Calculated properties

Crystal	Symmetry	Functional	Adsorption energy of the undissociated NH3 molecule with the r²SCAN meta-GGA [eV]
La2O (001)	P4/mmm	r2SCAN meta-GGA	-0.68
Ga5Ag12Ca2 (11-20)	R-3m	r2SCAN meta-GGA	-0.97